compound	space group	functional	net magnetization [μB/atom]
Zr5Cu4Al	P4/mmm	DFT-r2SCAN	0.2
Fe4ZnAl5	Pmmm, No. 47	DFT-r2SCAN	0.0
K3La2CeO6	C2/m, No. 12	r2SCAN+U	0.1
Hf2TiIn	I4/mmm, No. 139	DFT-r2SCAN	0.0